Calculated properties

NbSi7C8 in R3m by DFT-PBE => ΔH_f -0.2 eV/atom
monoclinic Co3Cs4F12Zn in C2 by PBE+U => ΔH_f -2.7 eV/atom
monoclinic N5Nb3Ta2 in C2/m by DFT (LDA) (remark: doubtful: it includes the strain energy of another functional's geometry) => ΔH_f -1.4 eV/atom
Pb3ZrPtSe7 in I4mm by DFT-PBEsol => ΔH_f -0.4 eV/atom